First-principles data

Calculations on CaMnSn in P4/nmm with r2SCAN yield a formation energy of -0.54 eV per atom.
With r2SCAN, we obtain for MgInAlO4 in P4122 a formation energy of -2.64 eV per atom.